Calculated properties

β-gallium oxide (space group C2/m, no. 12), K_Ga, octahedrally coordinated Ga site, q = -2, defect density 1e20 cm⁻³, without phonon-carrier scattering
functional: HSE06 (partly with r2SCAN force constants) + T-matrix and Boltzmann transport
remark: the same calculation in r2SCAN missed its lab check on dopants that give free carriers; the defect's scattering is probably a little low
average phonon-defect scattering rate at 1.5 THz: 3.6 ns⁻¹
average phonon-defect scattering rate at 2 THz: 16 ns⁻¹
average phonon-defect scattering rate at 3 THz: 100 ns⁻¹
average phonon-defect scattering rate at 4 THz: 100 ns⁻¹
average phonon-defect scattering rate at 6 THz: 88 ns⁻¹

diffusion of the interstitial O along the Σ3 (112)[1-10] symmetric tilt grain boundary in fluorite CoSi2
functional: r²SCAN
remark: not checked against measurements
Em along [1-10]: 0.70 eV
Em along [11-1]: 2.06 eV
excess migration barrier over bulk for the easiest direction: -0.45 eV
migration barrier in the easiest direction minus the bulk's, plus the segregation energy: -1.73 eV

cubic platinum (space group Fm-3m, no. 225), Iᵢ, in equilibrium with I2 at 1 bar, compound phases excluded
functional: RPBE on rescaled r2SCAN geometries
remark: not checked against measurements; run without spin, though r2SCAN would give the crystal moments; the small cell strains the interstitial, raising its energy
common logarithm of the equilibrium I-to-host atom ratio in solid solution at 100 °C: -100.8
common logarithm of the equilibrium I-to-host atom ratio in solid solution at 400 °C: -57.8
common logarithm of the equilibrium I-to-host atom ratio in solid solution at 800 °C: -37.8

single interstitial Ge atom in a-TiO₂, charge state q = +2, lowest-energy site per supercell, averaged over supercells
functional: r²SCAN
remark: this method missed its lab check; a learned potential made the glass
distance from Ge to its nearest neighbor: 1.89 Å

clean In₂O₃(111) (bixbyite, space group Ia-3), O atom (bonded to H and C; donating an H bond to O) of intact adsorbed acetic acid, adsorbate coverage of 0.56 per nm²
functional: PBEsol ΔSCF on r2SCAN+rVV10 geometries
remark: not checked against measurements; at best metastable, as a reacted form is lower
XPS chemical shift of O 1s vs. O bonded to H and C in the free AcOH molecule: -3.05 eV

amorphous phase of La₂Hf₂O₇, reaction La-O + NH3 → La-NH2 + H-O of one molecule with one La-O bond, at one 2.43 Å bond picked for a low transition state, with the attacked La bonded to 5 O, and the leaving O to 1 Hf and 2 La at angles of 118° and 129° to the bond, at the transition state
functional: r2SCAN+rVV10
remark: a learned potential made the glass; other bonds change too; the attacked bond doesn't fully break
wavenumber of the imaginary mode with the remaining glass immobilised: 609 cm^-1
d(La–O) between the attacked and leaving atoms: 2.65 Å
distance of the molecule's nitrogen atom from the attacked lanthanum atom: 2.78 Å
N(molecule)–H(transferred) distance: 1.32 Å
O(leaving)–H(transferred) distance: 1.17 Å

a-InGaZnO (In:Ga:Zn = 2:1:3), In atom (bonded to 5 O; 3.19 Å from the defect) at an O vacancy (charge +2; the missing O was bonded to 2 In and 1 Zn; nearest metals Zn at 2.3 Å, In at 2.3 Å, In at 2.8 Å, In at 3.1 Å and In at 3.2 Å)
functional: r²SCAN
remark: such values missed their lab check, which had only other elements; a learned potential made the glass
¹¹⁵In quadrupolar coupling constant C_Q: -248 MHz
η (EFG): 0.41

thermal ALD of Ir on Ir(111) from IrH(CO)4, then O2, then NH3, doses: 10 Pa for 2 s then 100 Pa for 10 s then 100 Pa for 10 s, with 5 s purges
functional: a mean-field microkinetic model on RPBE//rev-vdW-DF2 (worse than guessing on published processes)
remark: this model missed its lab check; the model has no sink for the precursor's carbon, so any that stays limits growth; etching; that may be false, as this functional puts deposition too far uphill; etching may be this functional's error
net Ir GPC at 100 °C: -30 atoms/nm²

OH adsorbed on bare rutile GeO2(110), coverage 0.93 per nm², intact
functional: r2SCAN+rVV10
remark: a self-trapped state could be lower; the gap nearly closes, so it's sensitive to the cell and method
adsorbate charge state from Bader charge analysis (net charge, electron gain negative): -0.50 e
change in vacuum level on adsorption: 0.12 eV
adsorbate spin magnetic moment from Hirshfeld partitioning (absolute value): 0.14 Bohr magnetons

bare tetragonal SrTiO3(001), SrO-ended, ordered monolayer of the sulfonic acid C6H6O3S (R-SO3H → RSO3* + H*, R = phenyl, H* on a surface anion), Γ = 3.3 molecules nm⁻², 1/cell
functional: rev-vdW-DF2
remark: this kind of calculation missed its lab check; such tilts were far too large
polar angle of the tail axis measured from the substrate normal: 21 degrees

polar orthorhombic hafnium oxide (space group Pca2₁, no. 29), F_O–Ti_Hf center, charge 0, spin 1/2, on the O site with 3 Hf at a mean 2.10 Å, about C1 symmetry, nucleus: O with 1 Ti at 2.09 Å and 3 Hf at 2.11 to 2.21 Å, 2.09 Å from the atom with the most spin
functional: r2SCAN on HSE06 geometries
remark: the electron may be partly the host's own
¹⁷O CQ: -1.25 MHz
atomic spin population (Voronoi partitioning): 0.002 electrons

a-InGaZnO (In:Ga:Zn = 1:1:4), O atom (bonded to 1 Ga and 3 Zn; 2.78 Å from the defect) at interstitial H (charge -1; as a hydroxyl; nearest metals Zn at 2.5 Å, Zn at 2.7 Å, Zn at 2.8 Å, Zn at 2.8 Å and Ga at 3.0 Å)
functional: LAK on r2SCAN geometries
remark: such values missed their lab check; a learned potential made the glass; metals trap two of the electrons, and in HSE06 such forms are almost never as stable as charge +1
¹⁷O NMR quadrupolar coupling parameter C_Q: 3.24 MHz